Calculated properties

MgCoTe3 (P21) was studied in r2SCAN+rVV10, where its formation energy equals -0.47 eV per atom.

Within r2SCAN, AlMo$_{4}$N$_{5}$ (No. 166) is found to have a formation energy of -0.66 eV per atom.

MnO2 (Fd-3m) was studied in HSE06, where its formation energy equals -1.57 eV per atom. Measurements on MnO2 (Braunstein) find a formation enthalpy of -520 kJ/mol (298 K).

Within r2SCAN+rVV10, Co$_{2}$La$_{2}$S$_{5}$ (No. 166) is found to have a formation energy of -1.36 eV per atom.

GeVO4 (Cmmm) was studied in r2SCAN+U, where its formation energy equals -2.19 eV per atom.

Within r2SCAN+U, O$_{5}$Ti$_{3}$ (No. 36) is found to have a formation energy of -3.22 eV per atom. In the lab, O5Ti3 (monoclinic, C2/m) shows a formation enthalpy of -2458 kJ/mol.

TlSe-type InSe$_{2}$Tl was studied in optB86b-vdW, where its formation energy equals -0.52 eV per atom.

Bi$_{2}$InTe (No. 164) was studied in r2SCAN+rVV10, where its formation energy equals -0.19 eV per atom.

Within r2SCAN, Co$_{8}$Ge$_{3}$Mn$_{4}$P (No. 221) is found to have a formation energy of -0.19 eV per atom.

Within r2SCAN+U, CrTc2O2F7 (C2/c) is found to have a formation energy of -2.47 eV per atom.

Within r2SCAN, O$_{2}$SiZn (No. 147) is found to have a formation energy of -2.23 eV per atom.

CuInN$_{4}$SiSn$_{2}$ (No. 7) was studied in r2SCAN+rVV10, where its formation energy equals -0.23 eV per atom.

HfSe(P2Se6) (P1) was studied in r2SCAN+rVV10, where its formation energy equals -0.52 eV per atom.

Within r2SCAN+U, CoGaNbO6 (Pnc2) is found to have a formation energy of -1.98 eV per atom.

Within r2SCAN, B$_{2}$Fe$_{4}$PW (No. 140) is found to have a formation energy of -0.16 eV per atom.

Within r2SCAN, Cu$_{3}$MoO$_{6}$ (No. 15) is found to have a formation energy of -1.21 eV per atom.